Simulation summary

1. ordered In0.5Al0.5P in P-4m2, #115, substitutional Mo impurity at the In site: r2SCAN (remark: this charge state isn't settled) d_min(Mo–P), q = 0 2.43 Å, Mo displacement from the ideal lattice site, charge state 0 0.03 Å, d_min(Mo–P), q = -1 2.37 Å, Mo displacement from the ideal lattice site, charge state -1 0.01 Å
2. Zn2SnO4 (P4122), with 12.5% of Zn replaced by Ga (3.1 × 10^21 cm^-3), uncharged dopants in a regular array, each next to 6 oxygen atoms, r2SCAN lattice as before doping, point symmetry 2 at the dopant, SOC ignored: r2SCAN (remark: the same calculation in HSE06 missed its lab check; another form is close in energy, and other methods may prefer it) calculated band gap change of the undoped host at the same electron concentration in a jellium background -0.042 eV, shift of the absorption edge to higher energy in the dopant-free host with the same number of extra electrons in jellium 1.892 eV, optical mass m_opt with the donors replaced by host atoms and jellium at the same free-electron count 0.585 m₀, unscreened Drude plasma energy with the dopants replaced by jellium at the same free-electron density 2.70 eV
3. a-GaZnO (Ga:Zn = 2:1), O atom (neighbours Ga at 1.88 Å (which has 3 O), Ga at 1.90 Å (5 O), Zn at 2.04 Å (5 O); 3.01 Å from the defect) at an O vacancy (charge +1; the missing O was bonded to 2 Ga and 1 Zn; nearest metals Ga at 1.9 Å, Zn at 2.2 Å, Ga at 2.7 Å, Ga at 3.1 Å and Ga at 3.3 Å): r2SCAN (remark: not checked against measurements; a learned potential made the glass; this form is never the stable one in HSE06) ¹⁷O isotropic hfcc -46.8 MHz, oxygen-17 principal hyperfine parameter A of smallest magnitude -35.1 MHz, intermediate-magnitude ¹⁷O A-tensor principal component -35.4 MHz, principal value of A(¹⁷O) with the largest magnitude -70.0 MHz
4. stibnite antimony sulfide in Pnma, #62, interstitial Si, best-case growth conditions for incorporation, μ_Si = -1.19 eV with the elemental standard state as zero: r²SCAN+rVV10 with HSE06 band edges (remark: a lower state may be missing; not checked against measurements) defect formation energy at the valence band maximum (q = +4) -2.52 eV, defect formation energy at the valence band maximum (q = +3) -1.50 eV, defect formation energy at the valence band maximum (q = +2) -0.86 eV, defect formation energy at the valence band maximum (q = 0) 2.12 eV, defect formation energy at mid-gap 0.96 eV
5. bixbyite indium(III) oxide, substitutional Zn impurity at the In site neighboring interstitial F, charge -1, spin 1/2, on the In site with 6 O at a mean 2.18 Å, about C1 symmetry, nucleus: O with 3 In at 2.11 to 2.17 Å and 1 Zn at 2.28 Å, 2.63 Å from the atom with the most spin: HSE06 (remark: the sign means little, as η is near 1) C_Q(¹⁷O) 1.41 MHz, quadrupolar asymmetry parameter η_Q 0.97
6. Ag in Fm-3m, free-standing 0.71 nm thick (111) film, 3 atomic layers, with 6.9 H atoms/nm² adsorbed in an ordered layer on the top face, 300 K, current along [1-21]: r2SCAN (remark: not checked against measurements; the adsorbed layer is unstable against desorbing as molecules) ballistic Landauer conductance per width 5.54 G₀/nm, Sharvin conductance per unit cross section G_Sh/A 0.604 ×10¹⁵ S/m², ballistic conductance per unit area normalised by its bulk value 0.696, conductivity relative to bulk at the same constant relaxation time 0.501, ballistic conductance normalized to the clean-film value in the same crystallographic direction 0.663
7. H2O2/HCl-mediated oxidation of the Ge-Ge bond of GeH(OH)2-GeH3 (cluster model for Ge) in water, 3 additional explicit water molecules, 1 M preassociated etchant, stepwise oxidation: r²SCAN-D4/SMD//B3LYP-D4 (remark: this method missed its lab check) G(reactant complex) − G(separated reactants) at 25 °C 4.0 kJ mol⁻¹, G(TS1) − ΣG(isolated reactants) at 25 °C (Ge–O bond formation and 2 H transfers) 57.2 kJ mol⁻¹, ΔG_IM relative to the sum of the isolated reactants (adduct intermediate, T = 25 °C) 33.1 kJ mol⁻¹, ΔG(25 °C) for separated reactants → TS2 (Ge–Ge and O–O cleavage with Ge–O formation and H transfer) 73.2 kJ mol⁻¹, free energy of the product complex with respect to the isolated reactants at 25 °C -373.2 kJ mol⁻¹
8. an O vacancy with added H and Cl near the interface of nitrided SiO2 on the polar faces of 4H-SiC, 0.9 Å into the amorphous SiO2 from interface 1, the Si face, (0001), of 4H-SiC against nitrided SiO2: HISS (remark: one site in one model; not checked against measurements) passivation reaction energy (negative if exothermic) exchanging atoms with H2 molecules and Cl2 molecules (Fermi level at mid-gap of 4H-SiC) -2.68 eV, passivation reaction energy (negative if exothermic) from HCl (Fermi level at mid-gap of 4H-SiC) -1.66 eV